First-principles data

sodium yttrium sulfide [R-3m]; DFT (r2SCAN); electronic permittivity: 4.78
NaY2AgSe4 [P2/m]; DFT (r2SCAN); electronic permittivity: 6.57
Cs2TeO3 [P321]; DFT (r2SCAN); electronic permittivity: 2.80; lowest optical vibration at Γ: 46 cm⁻¹; highest vibration at Γ, with the longitudinal shift: 764 cm⁻¹
Tl2HgGeTe4 [I-42m]; DFT (r2SCAN); electronic permittivity: 14.15
tetragonal thallium indium diselenide; DFT (r2SCAN); electronic permittivity: 8.00; lowest optical vibration: 13 cm⁻¹; highest vibration at Γ, with the longitudinal shift: 232 cm⁻¹; largest principal refractive index: 2.92; mean Born charge of In: 2.81 e
KLa₅Ti₅O₁₈ [R3]; DFT (r2SCAN); electronic permittivity: 5.57; lowest optical vibration at Γ: 57 cm⁻¹; highest vibration at Γ, with the longitudinal shift: 809 cm⁻¹; mean frequency of the polar vibrations: 90 cm⁻¹
SrAlTcO₆ [P312]; DFT (r2SCAN); electronic permittivity: 4.47; lowest optical vibration: 79 cm⁻¹; highest vibration at Γ, with the longitudinal shift: 791 cm⁻¹; width of negative permittivity between 770 and 1250 cm⁻¹: 1 cm⁻¹
CsAuO [I4/mmm]; DFT (r2SCAN); electronic permittivity: 3.76; lowest optical vibration at Γ: 31 cm⁻¹; highest vibration at Γ, with the longitudinal shift: 559 cm⁻¹
Pb₂PaO₄Cl [P4/mmm]; DFT (r2SCAN); electronic permittivity: 5.57; lowest optical vibration: 45 cm⁻¹; highest vibration at Γ, with the longitudinal shift: 582 cm⁻¹
GaAlV₂O₈ [Cm]; DFT (r2SCAN); electronic permittivity: 4.89; lowest optical vibration at Γ: 115 cm⁻¹; highest vibration at Γ, with the longitudinal shift: 1067 cm⁻¹; lowest polar vibration: 115 cm⁻¹; static birefringence: 3.42
LuAlF6 [I4/m]; DFT (r2SCAN); electronic permittivity: 1.93; lowest optical vibration at Γ: -25 cm⁻¹; highest vibration at Γ, with the longitudinal shift: 718 cm⁻¹
ε-vanadyl phosphate [Cc]; DFT (r2SCAN); electronic permittivity: 4.25; lowest optical vibration at Γ: 107 cm⁻¹; highest vibration at Γ, with the longitudinal shift: 1202 cm⁻¹; mean frequency of the polar vibrations: 347 cm⁻¹
Rb₃NbTe₄ [P-42₁c]; DFT (r2SCAN); electronic permittivity: 4.86
Rb₂AuP [Cmcm]; DFT (r2SCAN); electronic permittivity: 5.94
K₂Pb₂O₃ [I2₁3]; DFT (r2SCAN); electronic permittivity: 4.69; lowest optical vibration at Γ: 56 cm⁻¹; highest vibration at Γ, with the longitudinal shift: 618 cm⁻¹; mean frequency of the polar vibrations: 197 cm⁻¹
BaBeAlI₇ [P1]; DFT (r2SCAN); electronic permittivity: 3.61
BiCdO₂I [P2₁/m]; DFT (r2SCAN); electronic permittivity: 5.23
RhTeCl [C2/m]; DFT (r2SCAN); electronic permittivity: 9.70
In2Sn17 [P1]; DFT (r2SCAN); electronic permittivity: 20.55
lead selenide [Cmcm]; DFT (r2SCAN); electronic permittivity: 15.18; vs observed: PbSe (NaCl type, Fm-3m): electronic permittivity = 22.9 (300 K)
PbO [P4/nmm]; DFT (r2SCAN); electronic permittivity: 5.56; lowest optical vibration at Γ: 82 cm⁻¹; highest vibration at Γ, with the longitudinal shift: 485 cm⁻¹; mean frequency of the polar vibrations: 249 cm⁻¹
Ra2PdZrO6 [Fm-3m]; DFT (r2SCAN); electronic permittivity: 6.82; lowest optical vibration: 103 cm⁻¹; highest vibration at Γ, with the longitudinal shift: 700 cm⁻¹; largest principal refractive index: 2.61; largest principal Born charge of Zr: 7.91 e
K4Ba5W7O28 [P-4]; DFT (r2SCAN); electronic permittivity: 2.98; lowest optical vibration at Γ: 22 cm⁻¹; highest vibration at Γ, with the longitudinal shift: 942 cm⁻¹
sodium fluoride [P4₂/m]; DFT (r2SCAN); electronic permittivity: 1.72; vs observed: NaF (Fm-3m): electronic permittivity = 1.7 (table mostly at 300 K)